Dy₂SrO₄ (space group Pnma), (001) slab by r²SCAN -> surface energy per unit area 1.02 J/m^2